HSE06 on r²SCAN geometries run on glassy InGaZnO4, H atom (neighbours Ga at 1.73 Å (which has 4 O), In at 2.11 Å (5 O), In at 2.45 Å (5 O); nearest O at 2.56 and 2.66 Å) at an O vacancy holding one H (charge +1; as H on metal; the missing O was bonded to 3 In and 1 Ga; nearest metals Ga at 1.9 Å, In at 2.2 Å, In at 2.4 Å, In at 2.6 Å and Ga at 3.6 Å) (remark: such values missed their lab check, which had only other elements; a learned potential made the glass) finished: ²H QCC (C_Q) = 0.058 MHz, EFG asymmetry parameter η = 0.21